crystal, space group, case, theory, remark, top zone-centre optical mode [cm-1]
Ca2CoLa4Ni3, Cm, -, PBEsol, without LO-TO splitting, 171
Br4CdRb2, I4/mmm, -, r2SCAN, without LO-TO splitting, 165
Pt8Ta, I4/mmm, uniaxial strain ε = -0.8% along [100], PBEsol, without LO-TO splitting, 183
AgCuCdSiSe4, I-4, +2.4% uniaxial strain along [110], r2SCAN, without LO-TO splitting, 393
Cd3InLa6, Pmm2, -, PET-MAD-S 1.6 (machine-learned potential), without LO-TO splitting, 153
TaWPd2, P4mm, -, r2SCAN, without LO-TO splitting, 185
ordered Hg0.6Zn0.4S, Imm2, -, PBEsol, without LO-TO splitting, 312
TiO (titanium monoxide), P-62m, "under biaxial strain of +4.5% in the (0001) plane, other dimensions fixed", HSE12, without LO-TO splitting, 516
SnSiO3, R-3, -, PBEsol, without LO-TO splitting, 775
SbNS2Cl6, Immm, at 1 GPa, r2SCAN+D3(BJ), without LO-TO splitting, 1554
Hf2NZn, P63/mmc, external pressure of 4.5 GPa, PET-OMat-S (machine-learned potential), without LO-TO splitting, 551
LuP2Ti2Zr, I4mm, -, PBEsol, without LO-TO splitting, 355